Calculated properties

Formula; Symmetry; Case; Method; Remark; Principal ¹⁷O hyperfine value (smallest in size) [MHz]; Principal ¹⁷O hyperfine value (middle in size) [MHz]; Principal ¹⁷O hyperfine value (largest in size) [MHz]; Core-polarization part of the isotropic ¹⁷O hyperfine coupling [MHz]
α-quartz silica; P3_221; Cr incorporated on the Si sublattice, charge 0, spin 1, about C2 symmetry, nucleus: O with 2 Si at 1.61 Å, 4.04 Å from the atom with the most spin, mean of 2 alike; HSE06; -; -0.35; -0.43; -1.05; 0.02
monoclinic hafnium oxide; P2_1/c; Mg incorporated on the Hf sublattice complexed with an O vacancy defect, charge +1, spin 1/2, on the O site with 3 Hf at a mean 2.08 Å, about C1 symmetry, nucleus: O with 3 Hf at 2.04 to 2.17 Å, 2.58 Å from the atom with the most spin; HSE06; this charge is never the stable one; -4.00; -4.43; -42.0; 10.5
InGaZnO4; P2/m; Sn on Ga's site next to interstitial O, Ga and Zn ordered in rows, charge 0, spin 1/2, about C1 symmetry, nucleus: O with 2 Zn at 1.98 Å, 1 O at 2.14 Å, 1 Ga at 2.21 Å and 1 Sn at 2.21 Å, part of the defect, 2.14 Å from the atom with the most spin; HSE06; this charge is never the stable one; -2.06; -3.77; -193; 54.9
sapphire (alumina); -; N incorporated on the O sublattice complexed with interstitial H, charge +1, spin 1/2, about C1 symmetry, nucleus: O with 4 Al at 1.86 to 1.99 Å, 2.74 Å from the atom with the most spin; HSE06; -; 0.94; 1.01; -21.9; 6.13